According to DFT-PBEsol, a single Al adatom on the V(110) surface has a nearest-neighbour distance to V at the preferred adsorption site of 2.51 Å, a vertical distance above the outermost atom of the clean surface, at the minimum-energy site of 1.94 Å, a Bader charge at the most stable site of 0.04 e and an adatom local spin magnetic moment, magnitude, by Hirshfeld analysis at the energetically most favorable site of 0.00 μ_B.